Simulation summary

r²SCAN run on monoclinic ZnPtLa2 [P21/m, monoclinic] finished: theoretical band gap with spin-orbit coupling = 0.00 eV